DFT results

Rb2Th2Se5 (Cmce, #64)
functional: r2SCAN+rVV10
VBM-referenced center of mass of the occupied Se 4p partial DOS: -1.90 eV

Ge2TeSe (R3m)
functional: r2SCAN+rVV10
VBM-referenced center of mass of the occupied Te 5p partial DOS: -3.78 eV
number of 4p electrons per selenium atom in filled states: 4.3
VBM-referenced center of mass of the occupied Se 4p partial DOS: -3.54 eV

AuPaI6 (P-1, #2)
functional: r2SCAN+rVV10
VBM-referenced center of mass of the occupied I 5p partial DOS: -1.84 eV

Ce2CoTiS5 (Cmc21, #36)
functional: DFT-r2SCAN
VBM-referenced center of mass of the occupied Ti 3d partial DOS: -2.66 eV
number of 3p electrons per sulfur atom in filled states: 4.7
VBM-referenced center of mass of the occupied S 3p partial DOS: -4.01 eV

TlHgAs3S6 (P21/c)
functional: DFT-r2SCAN
VBM-referenced center of mass of the occupied As 4s partial DOS: -10.43 eV
number of 4p electrons per arsenic atom in filled states: 2.8
number of 3p electrons per sulfur atom in filled states: 4.5
VBM-referenced center of mass of the occupied S 3p partial DOS: -2.51 eV

Cu2MgSnS4 (I-42m, #121)
functional: DFT-r2SCAN
VBM-referenced center of mass of the occupied S 3p partial DOS: -3.97 eV

PbHSe (P21/c, #14)
functional: r2SCAN+rVV10
VBM-referenced center of mass of the occupied Se 4p partial DOS: -1.93 eV

BaIn4Te7 (Pmn21, #31)
functional: r2SCAN+rVV10
VBM-referenced center of mass of the occupied Te 5s partial DOS: -10.58 eV
number of 5p electrons per tellurium atom in filled states: 4.5
VBM-referenced center of mass of the occupied Te 5p partial DOS: -2.00 eV

CsRb2YBr6 (P21/c, #14)
functional: r2SCAN+rVV10
VBM-referenced center of mass of the occupied Br 4p partial DOS: -0.89 eV

chalcopyrite CuInS2 (I-42d, #122)
functional: DFT-r2SCAN
VBM-referenced center of mass of the occupied S 3p partial DOS: -4.08 eV

CsYTeSe (R3m, #160)
functional: r2SCAN+rVV10
VBM-referenced center of mass of the occupied Te 5p partial DOS: -1.48 eV
number of 4p electrons per selenium atom in filled states: 4.9
VBM-referenced center of mass of the occupied Se 4p partial DOS: -2.04 eV

Rb2GeTeS2 (C2/m, #12)
functional: r2SCAN+rVV10
VBM-referenced center of mass of the occupied Te 5s partial DOS: -9.80 eV
number of 5p electrons per tellurium atom in filled states: 4.7
VBM-referenced center of mass of the occupied Te 5p partial DOS: -1.03 eV
number of 3p electrons per sulfur atom in filled states: 4.8
VBM-referenced center of mass of the occupied S 3p partial DOS: -2.27 eV

CuGa2Cl8 (P21/c, #14)
functional: r2SCAN+U+rVV10
VBM-referenced center of mass of the occupied Cl 3p partial DOS: -1.57 eV

PuSe2Br2 (P-1, #2)
functional: r2SCAN+rVV10
VBM-referenced center of mass of the occupied Br 4p partial DOS: -2.59 eV

CsK2Np3S8 (Pc, #7)
functional: r2SCAN+rVV10
VBM-referenced center of mass of the occupied Np 5f partial DOS: -0.97 eV
number of 3p electrons per sulfur atom in filled states: 4.6
VBM-referenced center of mass of the occupied S 3p partial DOS: -2.05 eV

BaBeUS4 (P21/m, #11)
functional: DFT-r2SCAN
VBM-referenced center of mass of the occupied S 3p partial DOS: -2.69 eV